Computed values

At the DFT-HSE06 level, rhombohedral AgNi₂IO₆ (R3) (-1% isotropic strain within the (0001) plane) (remark: not the ground state) shows a max. atomic spin moment m_s of 1.775 Bohr magnetons, an energy relative to the unstrained structure of 1.981 meV per atom and an average in-plane normal stress (+ tensile, − compressive) of -2.754 GPa.

At the DFT-HSE06 level, tetragonal ZnMoF₆ (P4/mmm) (ordered P4/mmm structure with 67% unlike-atom pairs) shows a max. atomic spin moment m_s of 1.733 Bohr magnetons.

At the AK13 level, SrMnGa3 (Pm-3m) shows a max. atomic spin moment m_s of 2.497 Bohr magnetons.

According to DFT-r2SCAN, Rb2CuCrI6 (P-3m1) has a max. atomic spin moment m_s of 3.240 Bohr magnetons.

At the DFT-PBEsol level, tetragonal Zr₄Ir₄FeCoNi₂Al₄ (I-42m) (+3% isotropic strain within the (001) plane) (remark: doubtful) shows a max. atomic spin moment m_s of 0.910 Bohr magnetons.

According to DFT-HSE06, triclinic Ca₂AlCrF₁₀ (P-1) (at p = 3 GPa) has a max. atomic spin moment m_s of 2.849 Bohr magnetons.

At the DFT-HSE06 level, hexagonal americium tribromide (P6₃/m) shows a max. atomic spin moment m_s of 5.916 Bohr magnetons.

According to PBE0, monoclinic In₂VF₆ (C2/m) (AFM, alternating (110) planes) has a max. atomic spin moment m_s of 1.017 Bohr magnetons.

According to PBEsol+U, orthorhombic MnPt₃O₆ (Cmmm) (remark: not the ground state) has a max. atomic spin moment m_s of 4.627 Bohr magnetons.

According to rVV10, BiCrCl6 (C2) (spins parallel) has a max. atomic spin moment m_s of 2.622 Bohr magnetons.

At the HSE06+D3(BJ) level, monoclinic TiVPtS₆ (Cm) (-3% isotropic strain within the (010) plane) shows a max. atomic spin moment m_s of 1.166 Bohr magnetons.

At the vdW-DF-cx level, LaOsSbO6 (P312) shows a max. atomic spin moment m_s of 1.394 Bohr magnetons.